r2SCAN on HSE06 geometries gives Tc on Ga's site in wurtzite GaN (P63mc) (charge +2, spin 1, about C3v symmetry, nucleus: Ga with 4 N at 1.93 to 2.03 Å, 3.26 Å from the atom with the most spin, mean of 3 alike) (remark: the isotropic part lacks core polarization; in a test radical the isotropic part was over 25% off the all-electron value) a gallium-69 contact hyperfine constant of 25.4 MHz and a dipolar hyperfine coupling T(⁶⁹Ga) (A∥ = A_iso + 2T) of 3.12 MHz.